Simulation summary

compound, symmetry, case, functional, remark, γ_surf [J/m^2], experiment
orthorhombic LaBi₂Sb₂, Cmcm, "(100) slab, t_film = 9.0 Å", HISS, doubtful: it includes the strain energy of another functional's geometry, 0.50, -
B4P3As, P3m1, "(11-20) surface, 6.5 Å film", HSE06, -, 1.63, -
hexagonal perovskite cesium vanadium trichloride, -, "(101̄0) slab, t_film = 12.4 Å", PBEsol, not the ground state, 0.11, -
tetragonal SrScSn, P4/nmm, "(100) slab, t_film = 11.9 Å", PBEsol, -, 0.93, -
La2IrAg, R-3m, "(11-20) surface, 12.6 Å film", BEEF-vdW, doubtful: it includes the strain energy of another functional's geometry, 0.89, -
rhombohedral CoPdNi₃, R3m, "(112̄0) slab, t_film = 7.6 Å", MACE-MPA-0 (machine-learned potential), -, 2.08, -
Mn2CoZn, P4mm, "(110) surface, 6.0 Å film", HSE06, doubtful: it includes the strain energy of another functional's geometry, 0.80, -
BaPdSi3, I4mm, "(100) surface, 8.7 Å film", HSE06, doubtful: it includes the strain energy of another functional's geometry, 0.79, -
InAl2NP2, I-4m2, "(100) surface, 3.7 Å film", PBEsol, -, 0.72, -
K2AgAuTe2, P-6m2, "(11-20) surface, 7.0 Å film", HSE06, doubtful: it includes the strain energy of another functional's geometry, 0.28, -
Mg2Pd5Al, Pbam, "(100) surface, 8.1 Å film", PET-OMat-S (machine-learned potential), -, 1.38, -
Sr2Au2Sb, Immm, "(010) surface, 9.9 Å film", r²SCAN, -, 0.45, -
trigonal Zr₂N, P3̄m1, "(101̄0) slab, t_film = 11.3 Å", r²SCAN, -, 2.39, -
tetragonal Sc₅In₂Al, I4/mmm, "(100) slab, t_film = 6.7 Å", LDA, doubtful: it includes the strain energy of another functional's geometry, 1.38, -
NiCu4, I4/m, "(110) surface, 11.9 Å film", LDA, doubtful: it includes the strain energy of another functional's geometry, 2.22, -
tetragonal indium phosphide (InP), P4₂/mnm, "(100) slab, t_film = 17.9 Å", OFR2, doubtful: it includes the strain energy of another functional's geometry, 0.46, "InP (F-43m): surface energy 0.86 J/m² (single crystal, (110) face, indentation bend fracture)"
orthorhombic PtTe₅, Cmmm, "(100) slab, t_film = 8.2 Å", r²SCAN, -, 0.59, -
tetragonal Co₄Ga₃Ge, P4/mmm, "(110) slab, t_film = 6.0 Å", LDA, doubtful: it includes the strain energy of another functional's geometry, 1.79, -
monoclinic Pb₄SnSe₄Te, Cm, "(010) slab, t_film = 6.5 Å", r²SCAN, -, 0.43, -
rhombohedral SrMgPd₄Sn₂, R3̄m, "(112̄0) slab, t_film = 11.3 Å", HSE06, doubtful: it includes the strain energy of another functional's geometry, 0.90, -
trigonal Ru₃CuAl₂, P3̄m1, "(101̄0) slab, t_film = 10.9 Å", HSE12s, doubtful: it includes the strain energy of another functional's geometry, 2.34, -
BaAgZn2, R-3m, "(11-20) surface, 6.7 Å film", MACE-MPA-0 (machine-learned potential), -, 0.58, -
orthorhombic CdGaNO, Pca2₁, "(010) slab, t_film = 13.8 Å", SevenNet-l3i5 (machine-learned potential), -, 0.74, -
YGaGe, P3m1, "(11-20) surface, 4.1 Å film", PBEsol, "doubtful: the cells may differ in a second way, such as a distortion that only some of them made, so their differences needn't come from the stated change", 1.11, -
Sc2Sb, P4/nmm, "(101) surface, 11.0 Å film", LDA, doubtful: it includes the strain energy of another functional's geometry, 1.63, -
YNiGe2, Cmcm, "(001) surface, 4.1 Å film", HSE03, doubtful: it includes the strain energy of another functional's geometry, 1.24, -
Ti2Au2C, R-3m, "(11-20) surface, 10.6 Å film", LDA, doubtful: it includes the strain energy of another functional's geometry, 2.43, -
LaPtGe3, P2/m, "(100) surface, 4.2 Å film", PBEsol, -, 1.07, -
rhombohedral NiAgCu₃, R3m, "(112̄0) slab, t_film = 5.2 Å", r²SCAN+rVV10, doubtful: it includes the strain energy of another functional's geometry, 1.82, -
RbCa2Cl5, Immm, "(100) surface, 8.4 Å film", PET-OMAD-S+D3(BJ) (machine-learned potential), -, 0.43, -
MgAc2O4, I4/mmm, "(100) surface, 3.9 Å film", HISS, doubtful: it includes the strain energy of another functional's geometry, 0.94, -
monoclinic CsLiPbSe₂, C2/m, "(010) slab, t_film = 9.0 Å", LDA, doubtful: it includes the strain energy of another functional's geometry, 0.32, -